Computed values

[ωB97X-D3(BJ)] protonolysis reaction NiCl2(g) + CH3CH2OH(g) → Ni(CH3CH2O)Cl(g) + HCl(g): Ni–Cl interatomic distance for the bond that reacts in the first reactant = 2.07 angstrom, Mayer's bond order for the reacting nickel-chlorine bond in the first-listed reactant = 1.15, net charge on the Ni atom in reactant 1 by Hirshfeld partitioning = 0.41 e, second reactant's reacting H–O bond length = 0.96 angstrom, Mayer bond index for the H-O bond that reacts in the second reactant = 0.98
[PBEsol on rescaled r2SCAN geometries] TiC (Fm-3m, no. 225), V_Ti–He complex, V_Ti-trapped He, 5 Ti/14 C coordination, host C relaxed away from lattice sites, V_Ti formation counted, referenced to He(g) and pure Ti (remark: not checked against measurements): solution energy without ZPE correction = 7.38 eV, heat of solution with the ZPE correction calculated in r2SCAN = 7.44 eV
[r2SCAN + T-matrix and Boltzmann transport] ZnInGaO4 (R3m), Br on O's site, ordered model, (1 Ga + 3 Zn)-coordinated O site, charge +1, no free-carrier scattering, 1e20 defects/cm³, 300 K, relaxation-time approximation (remark: this method missed its lab check on dopants that give free carriers; the defect's scattering is probably a little low; the real, disordered material conducts heat much less well): frequency up to which the spectral thermal conductivity integrates to 50% of κ_lat = 1.3 THz, phonon mean free path (MFP) at which cumulative κ reaches 50% of the total = 220 nm
[r2SCAN on r2SCAN+rVV10 geometries] amorphous silicon oxycarbide with 9% C and no H (modelled as Si42C10O64), reaction Si-O + CH3OH → Si-OCH3 + H-O of one molecule with one Si-O bond, at one 1.67 Å bond picked as typical, with the attacked Si bonded to 3 O and 1 C, and the leaving O to 2 Si at an angle of 131° to the bond (remark: barely checked against measurements; the glass is a bond-switching model; other bonds change too; probably about 0.2 eV too low, to judge by coupled cluster on molecules; includes the molecule's move from another atom, where it may react more easily): barrier to reaction from the molecule's energetically most favourable state beside the bond = 2.49 eV
[optB88-vdW//rev-vdW-DF2] decomposition of adsorbed SiCl4 to adsorbed SiCl3 and adsorbed Cl on silicon-terminated tetragonal WSi2(112) with 4.8 preadsorbed chlorine atoms per square nanometer, periodic surface cell of 1.24 square nanometres (remark: the same calculation in rev-vdW-DF2 missed its lab check on clean surfaces' barriers; the barrier may be too high, as the path starts above the reactants' lowest state; the surface itself rearranges; the layer rearranges into a higher form than its reference, and a lower one may exist): barrier height from the adsorbed reactant to the transition state = 1.61 eV, apparent activation energy relative to the gas-phase reactant = 1.24 eV
[HSE06-D3(BJ)//r2SCAN+rVV10] clean GaAs(111)B-2×2, reaction Zn(CH3)2(g) → ZnCH3* + CH3* (dissociative adsorption) at two atoms of one trimer (bare As and bare As), 1.66 nm² cell (remark: r2SCAN+rVV10 missed its lab check on barriers): Ea (relative to the adsorbed state) = 0.83 eV, transition state energy with respect to the isolated reactants = 0.31 eV, Ea,rev = 1.43 eV, energetic span δE, max(Ej − Ei) with state j after state i = 0.83 eV
[binary-encounter-Bethe (BEB) theory on G0W0 levels//ωB97X-D3(BJ)] gaseous SiHMe2Cl, name: chlorodimethylsilane (remark: this method missed its lab check): peak electron-impact total ionization cross section (TICS) = 13.4 Å²
[DD-RSH-CAM] polar orthorhombic HfO2 (Pca2_1, no. 29), Y-on-Hf substitution (remark: this method missed its lab check): transition level (+1/-1) above Ev = 1.46 eV
[DFT (r2SCAN)] amorphous InZnO_x (In/Zn = 2/1), In atom (bonded to 6 O; 3.94 Å from the defect) at an O vacancy holding one H (charge -1; as H on metal; the missing O was bonded to 3 In and 1 Zn; nearest metals In at 1.8 Å, In at 2.3 Å, Zn at 2.7 Å, In at 3.7 Å and In at 3.8 Å) (remark: not checked against measurements; a learned potential made the glass; it may ionize in a larger cell; metals trap two of the electrons, and in HSE06 such forms are almost never as stable as charge +1; without the cell's charged background, about 0.2 eV higher per unit of positive charge; with the core hole its sign may differ): initial-state In 1s core-level binding energy shift relative to the In average in the defect-free film = -0.64 eV, In 1s binding energy shift in the initial-state approximation, relative to the same atom without the defect = -0.47 eV
[r2SCAN+rVV10 + harmonic transition-state theory on rescaled rev-vdW-DF2 geometries and vibrations] outward diffusion of S at the Pd(111) surface, 1.7 S atoms/nm², from its most stable site up to 2.15 Å deep to that on the surface (remark: not checked against measurements; a host atom moved far off its site): log₁₀(k/s⁻¹) at 200 °C = 8.3, log₁₀(k/s⁻¹) at 300 °C = 9.1, log₁₀(k/s⁻¹) at 400 °C = 9.6
[r2SCAN molecular dynamics] initially bare TiN(100), then modified (N replaced by 2 O: 5.6 per nm²), recoil ejection of TiO from the surface, kick along the outward normal to the group TiO as a whole with ligands that it shared with its neighbours, which has 1 Ti-N, 3 Ti-O and 1 O-Ti bonds to the surface and whose Ti is outermost, 0.71 nm² cell at 0 K, one trajectory after a recoil of 13.4 eV: TiO center-of-mass kinetic energy along the surface normal at 92.98 fs = 1.20 eV, TiO center-of-mass kinetic energy along the surface normal at 124.52 fs = 0.54 eV
[RPBE] interfacial Bi in the Cu(111)/TaN(111) coincidence cell (rocksalt TaN terminated by Ta), 1 solute per 0.72 nm², 13:9 surface unit cell match, twist angle 13.9°, TaN strain -2.3% and -2.3% (remark: the same calculation in r2SCAN missed its lab check; an idealized interface, with no sites tried inside the TaN; the partner has distorted; the conductor would break within itself first): ΔW_sep per solute atom (Rice-Wang), solute on the Cu fracture surface, negative for embrittlement = -1.73 eV
[hybrid DFT (HSE06)] Si2CN4 (Aea2, no. 41), Ag-on-C substitution, Δμi = 0 for all elements, relative to the elemental phases (remark: not checked against measurements): defect formation energy ΔHD,q (q = -3, EF = EV) = 15.92 eV
[DFT (LDA)] wurtzite GaN with 12.5% Mg and 12.5% Sn on the cation sublattice, σ = 0, single SQS configuration, Ga36Mg6Sn6N48 (remark: not checked against measurements): piezoelectrically stiffened longitudinal sound velocity along the c axis = 7.57 km s⁻¹
[r2SCAN ΔSCF on HSE06 geometries] Si(001) with an overlayer of Al2O3, O atom (bonded to 3 Al at 1.82 to 2.11 Å; 4.7 Å from the defect's centre; 6.7 Å into the amorphous Al2O3 from the interface) at an O vacancy (charge +2; 3.8 Å into the amorphous Al2O3 from the interface) in a stack (remark: atoms' shifts narrowly missed their lab check; one small model of the interface; includes a wider rearrangement of the stack; an unsure alignment; a final state kept from drawing electrons into an empty level): O 1s binding energy shift with respect to the same atom without the defect = 1.61 eV
[rev-vdW-DF2] (101)-oriented alpha-cristobalite SiO2 with 4.9 Q3 Si-OH surface sites per nm², band of the O-H stretch of weakly hydrogen-bonded OH bonded to Si (the lower in wavenumber of 2 such; one mode per cell) at the reacting site after the step Hf-O-H* + AlMe3 → Hf-O-AlMe2* + CH4 (earlier: HfCl4 binds at O-H and loses Cl as HCl, then H2O replaces the grafted group's Cl with OH, releasing HCl (three times)), slab model with a cell area of 1.6 nm² (remark: the product may have lower forms): avg. bond length (stretching bonds) = 0.977 angstrom